{"formula": "Zn vacancy near the interface of amorphous Al2O3 on ZnO(11-20)", "case": "distance from interface 1 into the ZnO: 2.3 Å", "xc": "r2SCAN meta-GGA", "remark": "one site in one model; shallow levels aren't counted", "q(E_F = E_VBM), ZnO [e]": 1, "q(E_F = E_CBM), ZnO [e]": -2}